We ran HSE06 on the (100) surface of Bi₆MgO₈(SO₄)₂ (space group C2) (O termination above O, from the bulk band edges) and found that its ionization energy is 6.53 eV.
We ran r2SCAN on the (01-11) surface of Rb3Er(PO4)2 (space group P-3m1) (ending in half a plane of Rb over O) and found that its Δz of surface Rb (positive away from the slab center) is -0.65 Å.
When the (21-34) surface of Li3AlH6 (space group R-3) (ending in Li2H3 over Li2Al2H6, from the bulk band edges) is calculated with r2SCAN, the ionization energy is 5.35 eV.
We ran r²SCAN+rVV10 with HSE06 band edges on a vacancy on the As sublattice (V_As) in SrCa₈As₆ (space group R-3) (under the most favorable growth conditions for the defect) (remark: further charges may be stable) and found that its defect formation energy ΔHD,q (q = +3, EF = EV) is -0.44 eV, its defect formation energy ΔHD,q (q = +2, EF = EV) is -0.73 eV and its defect formation energy ΔHD,q (q = +1, EF = EV) is -0.08 eV.